compound, space group, system, theory, remark, result, experiment
Pt2B, P63/mmc, -, HISS+SOC, -, mean density of states in a window of roughly ±0.2 eV centred on E_F 0.480 states/eV per atom, -
TiTaSi4, Amm2, cell parameters taken from ZrTiSi4, HSE06, -, mean density of states in a window of roughly ±0.2 eV centred on E_F 0.404 states/eV per atom, -
Pd4GeSi, P4mm, cell parameters taken from Ni4GeSi, LDA, -, mean density of states in a window of roughly ±0.2 eV centred on E_F 0.122 states/eV per atom, -
WCuAl, P3112, -, r²SCAN+D3(BJ)+SOC, -, mean density of states in a window of roughly ±0.2 eV centred on E_F 0.531 states/eV per atom, -
Cu6Mg2C, Fm-3m, -, SCAN+rVV10, doubtful, mean density of states in a window of roughly ±0.2 eV centred on E_F 0.312 states/eV per atom, -
InPd2Mn, Fm-3m, pressurized to 5 GPa, LDA, -, mean density of states in a window of roughly ±0.2 eV centred on E_F 0.484 states/eV per atom; ⟨v_F⟩ 6.410 10⁵ m/s; near-E_F spin polarization -25.03 %; largest atomic spin magnetic moment 3.736 Bohr magnetons, "InPd2Mn (cubic, Fm-3m) at ambient pressure: ordered moment 4.3 μB (for Mn, 4.2 K)"
TaAu, P4/nmm, +2.4% uniaxial strain along [100], PBEsol, -, "mean density of states in a window of roughly ±0.2 eV centred on E_F 0.735 states/eV per atom; ⟨v_F⟩ 5.262 10⁵ m/s; energy difference ΔE with respect to the unstrained lattice 5.547 meV per atom; σ (uniaxial, tension positive) 3.588 GPa", -
Mg6AgGa, I4/mmm, -, LAK, -, mean density of states in a window of roughly ±0.2 eV centred on E_F 0.317 states/eV per atom, -